rutile SnO2, Au dopant on a Sn site, charge -1, spin 1, about D2h symmetry, nucleus: Sn with 6 O at 2.02 to 2.08 Å, 3.73 Å from the atom with the most spin, mean of 4 alike
functional: hybrid DFT (HSE06)
remark: the ground state is unsure; the isotropic part lacks core polarization
tin-119 hyperfine tensor eigenvalue with the smallest absolute value: -43.4 MHz
intermediate-magnitude principal component of the tin-119 hyperfine interaction: -43.4 MHz
principal ¹¹⁹Sn hyperfine coupling constant of largest magnitude: -53.3 MHz